Calculations on In₆TeS₁₂ in R3̄, No. 148 with DFT (PBEsol) yield a volumetric mass density of 4.659 g/cm^3, a mean distance to the closest neighbouring atom of 2.543 angstrom, an a-axis lattice constant of 11.34 angstrom, a c of 11.52 angstrom and a ⟨d_NN⟩ (In site, 7-fold coordination) of 2.822 angstrom.
With MACE-MPA-0+D3(BJ) (machine-learned potential), we obtain for CsCuSe in Cmcm (-2.4% uniaxial strain along [100]) an E_strain of 1.040 meV atom⁻¹ and a uniaxial stress (tension positive) of -0.402 GPa.
Calculations on Zn₆HfO₈ in Fm3̄m, No. 225 with PBEsol+U yield a volume of 10.7 Å³/atom.
With DFT (r2SCAN), we obtain for LuScAl₂O₆ in R3, No. 146 (remark: doubtful) an average electron effective mass of 3.98 m_e.
With MACE-MPA-0 (machine-learned potential), we obtain for Cd₃Zn₃S₂Te₄ in Cm, No. 8 a volume of 29.7 Å³/atom.
With HSE06+D3(BJ), we obtain for SiSe₂F₅ in C2/m, No. 12 a N(E) within ~0.2 eV of E_F of 0.083 states/eV per atom.
With hybrid DFT (HSE06), we obtain for NaO₂Cl in Cmcm, No. 63 a theoretical band gap E_g of 3.98 eV.
Calculations on InPbCrF6 in P3 with rVV10 yield a volumetric mass density of 5.944 g/cm^3, a mean distance to the closest neighbouring atom of 2.082 angstrom and an a-axis lattice constant of 5.809 angstrom.
Calculations on Sr₂Fe₂OS₂Cl₂ in I4/mmm, No. 139 (-1% uniaxial strain along [001]) with r²SCAN+SOC yield a total magnetic moment per atom of 0.89 μB per atom.
With PET-OMat-S (machine-learned potential), we obtain for NiAg₃ in C2/m, No. 12 a maximum zone-centre phonon frequency ω_max of the modelled cell of 216.4 1/cm.
With hybrid DFT (HSE06), we obtain for AgAuCuNbTe₄ in P222, No. 16 a theoretical band gap E_g of 1.43 eV.
With DFT (PBEsol), we obtain for AuGeTe₄ in C2/m, No. 12 (+1.2% biaxial strain in the (010) plane) a maximum distance from Te to its first-shell neighbors of 3.316 angstrom and an ε_zz (z normal to the (010) plane) of -1.241 %.